Relaxed structures from a DFT study of the aqueous cleavage of the Si-C bond of SiH-CH2 at a corner of the cage Si4(CH2)6, whose other corners bear H (a cluster model of SiC) by HF; 3 further explicit waters

They can include metastable forms and fragments. Learned potentials proposed many of the starting structures.

The reactants' complex (6 C, 1 F, 23 H, 3 O and 4 Si atoms, singlet), relaxed in B3LYP-D4 in a continuum of water:
37
pbc="F F F"
C -1.217 -1.501 0.478
Si -0.507 -1.08 2.166
C 0.984 -2.182 2.47
Si 2.293 -1.94 1.143
C 1.533 -2.336 -0.531
Si 0.054 -1.232 -0.878
C 0.622 0.557 -0.842
Si 1.363 1.002 0.825
C 0.065 0.71 2.152
C 2.822 -0.136 1.153
F -1.522 3.791 -0.998
O -0.959 2.645 -3.489
O -2.883 1.894 -0.375
O -2.699 0.636 -2.736
H -1.54 -2.557 0.471
H -2.111 -0.884 0.281
H -1.535 -1.289 3.23
H 0.664 -3.24 2.485
H 1.417 -1.954 3.46
H 3.466 -2.828 1.401
H 2.293 -2.199 -1.322
H 1.221 -3.395 -0.552
H -0.546 -1.554 -2.211
H -0.234 1.219 -1.05
H 1.369 0.722 -1.638
H 1.804 2.43 0.834
H 0.483 0.97 3.141
H -0.798 1.376 1.976
H 3.272 0.11 2.131
H 3.597 0.026 0.383
H -1.032 3.143 -2.65
H -2.038 1.275 -3.101
H -0.04 2.336 -3.513
H -2.473 1.388 0.344
H -2.089 2.996 -0.694
H -2.258 -0.227 -2.76
H -2.843 1.307 -1.183

The products' complex (6 C, 1 F, 23 H, 3 O and 4 Si atoms, singlet), relaxed in B3LYP-D4 in a continuum of water:
37
pbc="F F F"
C -1.374 -1.823 1.926
Si 0.162 -0.748 1.976
C -0.363 1.049 1.942
Si -1.533 1.566 0.566
C -2.878 0.278 0.316
Si -2.349 -1.519 0.353
C -1.26 -2.001 -1.111
Si 0.453 -1.295 -1.154
C 1.254 -1.23 0.515
C -2.267 3.253 0.902
F 1.376 -2.294 -2.103
O 3.783 -1.195 -3.121
O 2.039 2.609 -0.885
O 4.073 0.753 -1.175
H -1.087 -2.888 1.989
H -2.01 -1.597 2.8
H 0.943 -1.004 3.221
H -0.881 1.244 2.9
H 0.525 1.705 1.924
H -0.743 1.646 -0.699
H -3.609 0.407 1.136
H -3.416 0.496 -0.623
H -3.563 -2.385 0.309
H -1.148 -3.1 -1.045
H -1.78 -1.788 -2.062
H 0.521 -0.006 -1.871
H 1.603 -2.257 0.737
H 2.15 -0.588 0.476
H -1.476 4.012 1.019
H -2.862 3.233 1.831
H 3.622 -0.809 -3.997
H 3.959 0.058 -1.868
H -2.928 3.568 0.079
H 2.711 1.896 -0.998
H 4.209 0.26 -0.352
H 1.182 2.159 -0.947
H 2.961 -1.67 -2.904

An intermediate (6 C, 1 F, 23 H, 3 O and 4 Si atoms, singlet), relaxed in B3LYP-D4 in a continuum of water:
37
pbc="F F F"
C -1.056 2.634 -1.403
Si -1.904 1.112 -2.095
C -0.672 0.147 -3.117
Si 0.832 -0.366 -2.129
C 1.605 1.127 -1.304
Si 0.407 2.18 -0.322
C -0.273 1.198 1.156
Si -1.27 -0.265 0.706
C -2.48 0.046 -0.633
C 0.287 -1.613 -0.803
F 1.037 -1.507 2.232
O 0.481 -4.019 1.863
O -0.043 -0.482 4.368
O 3.312 -0.325 1.819
H -1.775 3.234 -0.819
H -0.708 3.259 -2.244
H -3.109 1.469 -2.891
H -1.152 -0.751 -3.544
H -0.348 0.781 -3.962
H 1.822 -1.06 -2.996
H 2.435 0.799 -0.654
H 2.042 1.765 -2.094
H 1.086 3.386 0.221
H 0.516 0.932 1.874
H -0.991 1.867 1.673
H -1.584 -1.335 1.662
H -3.27 0.625 -0.107
H -2.947 -0.893 -0.971
H -0.682 -2.094 -1.005
H 1.007 -2.449 -0.739
H 0.423 -1.29 0.269
H 0.704 -3.063 2.033
H 0.54 -4.447 2.729
H 0.371 -0.869 3.549
H -0.167 0.454 4.156
H 2.43 -0.766 1.964
H 3.093 0.581 1.557

An intermediate (6 C, 1 F, 23 H, 3 O and 4 Si atoms, singlet), relaxed in B3LYP-D4 in a continuum of water:
37
pbc="F F F"
C -0.229 1.537 -2.741
Si 0.913 2.553 -1.651
C 0.012 3 -0.068
Si -0.652 1.505 0.814
C -1.739 0.497 -0.301
Si -0.844 -0.012 -1.875
C 0.641 -1.043 -1.359
Si 1.804 -0.082 -0.278
C 2.357 1.484 -1.111
C 0.855 0.368 1.395
F -1.081 -3.182 2.172
O 1.381 -2.49 1.936
O -1.266 -0.794 3.098
O -2.2 -3.306 -0.169
H -1.093 2.156 -3.041
H 0.306 1.251 -3.664
H 1.388 3.774 -2.358
H -0.862 3.64 -0.287
H 0.68 3.569 0.601
H -1.301 1.893 2.086
H -2.11 -0.396 0.229
H -2.614 1.12 -0.56
H -1.746 -0.799 -2.758
H 1.204 -1.351 -2.258
H 0.306 -1.957 -0.844
H 2.97 -0.867 0.187
H 3.022 2.055 -0.44
H 2.956 1.172 -1.985
H 1.521 0.954 2.047
H 1.103 -0.744 1.582
H 0.44 -2.832 1.999
H -1.781 -3.281 0.736
H 1.806 -3.02 1.246
H 0.008 -0.041 2.064
H -2.172 -0.47 2.989
H -1.273 -1.735 2.751
H -2.711 -4.127 -0.185
